We ran DFT (r2SCAN) on rhombohedral FrTaF6 [R-3] and found that its computed energy gap is 7.15 eV.

When monoclinic Cs2VTe2Se [C2/m] is calculated with hybrid DFT (HSE06), the computed energy gap is 1.76 eV.